DFT results

SnGeO3 (No. 148), (0001) facet, top layer Sn, then 3 O, from the bulk band edges
functional: r2SCAN+rVV10
IP: 4.93 eV

ordered ZnSe0.5S0.5 (No. 115), (100) facet, top layer ZnS, then ZnSe, from the bulk band edges
functional: HSE
IP: 6.36 eV

ordered In0.5Ga0.5N (No. 26), (100) facet, top layer InN, then GaN, from the bulk band edges
functional: r²SCAN
IP: 4.98 eV

SnSrBa (No. 62), (001) facet, top layer Ba, then Sn, from the bulk band edges
functional: r²SCAN
IP: 2.22 eV

Sn2Zn2Sb3P (No. 5), (001) facet, top layer half a plane of Sb, then Zn, from the bulk band edges
functional: HSE
IP: 4.43 eV

Mg3NF3 (No. 221), (210) facet, top layer Mg2NF, then MgF2, from the bulk band edges
functional: HSE
IP: 5.76 eV

GaSi3C3N (No. 6), (10-1) facet, top layer Ga, then C, from the bulk band edges
functional: r²SCAN
IP: 5.98 eV

As2Se2S (No. 166), (10-14) facet, top layer As, then Se, from the bulk band edges
functional: r2SCAN+rVV10
IP: 5.06 eV

CaSnTeO6 (P-31c), (10-12) surface, ending in 2 O over O, from the bulk band edges
functional: HSE
IP: 8.79 eV

double perovskite LuBa2SbO6, (100) facet, top layer LuSbO4, then O, from the bulk band edges
functional: HSE
IP: 6.47 eV

Mo4SrBa3O16 (No. 1), (001) facet, top layer Sr, then O, from the bulk band edges
functional: r²SCAN
IP: 6.28 eV

Ru3Hf2Sb2 (No. 160), (01-12) facet, top layer Ru, then 2 Hf, from the bulk band edges
functional: r²SCAN
IP: 3.80 eV

Y2BaS4 (No. 62), (100) facet, top layer Ba, then S, from the bulk band edges
functional: HSE
IP: 4.86 eV

In2Cu2SeS3 (No. 5), (110) facet, top layer S, then In, from the bulk band edges
functional: r²SCAN
IP: 5.30 eV

MnZn4S5 (No. 8), (510) facet, top layer MnZn4S5, then MnZn4S5, from the bulk band edges
functional: r²SCAN
IP: 6.09 eV

Ba2MgB2S6 (C2/m), (20-1) surface, ending in S over B, from the bulk band edges
functional: HSE
IP: 6.82 eV